SCAN predicts that KIrTe2 (P63/mmc, #194) has a harmonic average of the effective mass of holes over crystal directions of 0.662 m_e.
r2SCAN gives AuAsTe4 (C2/m, #12) (+1.5% uniaxial strain along [100]) an average volume per atom of 27.1 Å3/atom.